DFT results

formula  space group  case  functional  remark  result
Fe₂PtNi  R-3m  -  PBEsol+DMFT  -  largest paramagnetic-state d-shell local moment at long times 2.339 μB; max. d-shell μ_inst 2.649 μB
ZrSnS₃Se  Pmn2₁  two-dimensional crystal, 3L  DFT (LDA)  doubtful  VBM depth below vacuum 6.43 eV
Zr₂Ta₂WC₅  C2/m  Si on the C site (next to 3 Ta and 3 Zr), 1 out of 15  optB88-vdW  doubtful: it includes the strain energy of another functional's geometry  substitutional energy 3.50 eV
ordered Hf₁.₅Ti₀.₅N  Amm2  -  DFT (LDA)  -  density of states N(E) averaged over approximately E_F ± 0.4 eV 0.470 states/eV per atom
Ag₂CuAl  P2/m  -  DFT (LDA)  -  density of states N(E) averaged over approximately E_F ± 0.4 eV 0.289 states/eV per atom
CaMgGe  Pnma  (001) surface, 4.1-Å-thick slab  HSEsol+SOC  -  electron affinity (EA) 2.09 eV
TiTaO4  P2/c  (001) surface, 7.5 Å film  hybrid DFT (HSE06)  -  largest local magnetic moment (spin contribution) 0.761 μB
SnGe₄Si  Cm  -  DFT (r2SCAN)  -  lattice parameter a 13.55 Å; lattice parameter b 4.080 Å; lattice parameter c 5.790 Å; density 5.014 g/cm³; ⟨d_NN⟩ 2.462 Å; β angle of the conventional unit cell 115.2 degrees